Computed values

rev-vdW-DF2 predicts that the band of the symmetric C-H stretch of CH3 bonded to two Al (one mode per cell) at the reacting site after the step O-SiMe3* + Al2Me6 → O-Al2Me5* + SiMe4 (earlier: SiMe3(NMe2) binds at O-H and loses NMe2 as HNMe2) on (101)-oriented alpha-cristobalite SiO<sub>2</sub> with 4.9 Q3 Si-OH surface sites per nm² (1.6 nm² supercell) (remark: such values missed their lab check in r2SCAN+rVV10; the product may have lower forms) has an ω<sub>harm</sub> of 2896 cm⁻¹.